Computed values

formula; symmetry; case; functional; result
orthorhombic PbAlFe₁₄; Cmmm, no. 65; -; WC; magnetization M 1.84 μB/atom
cubic W₂TiTa; Fm3̄m, no. 225; -; HSE06 hybrid DFT; cell volume per atom 16.2 A^3/atom
monoclinic AlGa₇As₂Sb₆; Pm, no. 6; under biaxial strain of +0.8% in the (001) plane; HSE06 hybrid DFT; calculated electronic band gap 0.40 eV
pyrochlore Sn₂Bi₂O₇; -; [110] axis strained uniaxially by -1%; PET-MAD-S 1.6+D3(BJ) (machine-learned potential); cell volume per atom 13.5 A^3/atom
tetragonal RuV₅Ge₂; P4̄m2, no. 115; [100] axis strained uniaxially by -2.4%; r2SCAN+SOC; "near-Fermi-level density of states (DOS, window half-width ≈ 0.2 eV) 0.517 states/eV per atom; E(ε) − E(0) 8.297 meV atom⁻¹; axial stress under uniaxial loading (tensile positive) -8.576 GPa"
monoclinic BiCaF₆; C2/m, no. 12; -; r2SCAN+D3(BJ); cell volume per atom 15.6 A^3/atom
BaCrS2; P4/nmm; +1.5% biaxial strain in the (001) plane; r2SCAN+SOC; calculated electronic band gap 0.00 eV
tetragonal Ru₈Ta; I4/mmm, no. 139; -; r2SCAN meta-GGA; "unit-cell parameter a 8.154 Å; unit-cell edge length c 3.815 Å; density 12.96 g/cm^3; average distance from each atom to its closest neighbor 2.645 Å"